Simulation summary

near-interfacial O_i defect in an a-HfO$_{2}$/a-InGaZn$_{4}$O$_{7}$ stack, 0.5 Å into the amorphous InGaZn4O7 from interface 1, bonded to 1 Ga + 1 In + 2 Zn at charge 0, bonded to 1 Ga + 1 In + 2 Zn at charge -2 by HSE06 hybrid DFT (remark: one site in one model; a metastable level; the glass itself may hold the carrier; includes a wider rearrangement of the stack; the defect moves or rebonds away from this site; this method missed its lab check) → transition level above valence band of amorphous InGaZn4O7 (0/-1) 2.20 eV, transition level below conduction band of amorphous InGaZn4O7 (0/-1) 0.27 eV, transition level above valence band of amorphous HfO2 (0/-1) 1.90 eV, transition level below conduction band of amorphous HfO2 (0/-1) 3.65 eV, transition level above valence band of amorphous InGaZn4O7 (-1/-2) 1.64 eV, transition level below conduction band of amorphous InGaZn4O7 (-1/-2) 0.83 eV
oxygen vacancy with incorporated nitrogen near the interface between amorphous Al$_{2}$O$_{3}$ and the amorphous InGaZn$_{4}$O$_{7}$ beneath it, 1.0 Å from interface 1 on the amorphous InGaZn$_{4}$O$_{7}$ side by HISS (remark: one site in one model; a nearby site is lower; a lower state of another sort isn't counted; includes a wider rearrangement of the stack; an unsure charge correction; the same calculation in HSE06 missed its lab check) → transition level above valence band of amorphous InGaZn4O7 (+5/+2) 1.35 eV